[r2SCAN+rVV10] NaSn2As2 [R-3m]: average atomic basin volume of sodium from Bader analysis = 10.0 Å3, average atomic basin volume of tin from Bader analysis = 24.7 Å3, average atomic basin volume of arsenic from Bader analysis = 33.9 Å3
[DFT (r2SCAN)] Mg2Rh3O8 [C2/m]: average atomic basin volume of magnesium from Bader analysis = 5.2 Å3, average atomic basin volume of rhodium from Bader analysis = 11.0 Å3, average atomic basin volume of oxygen from Bader analysis = 12.9 Å3
[DFT (r2SCAN)] Ca3La2Ag4 [P-3m1]: average atomic basin volume of calcium from Bader analysis = 16.6 Å3, average atomic basin volume of lanthanum from Bader analysis = 28.6 Å3, average atomic basin volume of silver from Bader analysis = 35.9 Å3
[DFT (r2SCAN)] Tb3Mn3Ga2Si [P-62m]: average atomic basin volume of terbium from Bader analysis = 18.1 Å3, average atomic basin volume of manganese from Bader analysis = 17.4 Å3, average atomic basin volume of gallium from Bader analysis = 25.7 Å3, average atomic basin volume of silicon from Bader analysis = 23.9 Å3